Compound, Space group, Functional, Theoretical band gap [eV], experimental value
ScYO3, P63/mmc, PBE, 3.3, "ScYO3 (phase not stated): band gap 5.8 eV (film, co-sputtered on Ge)"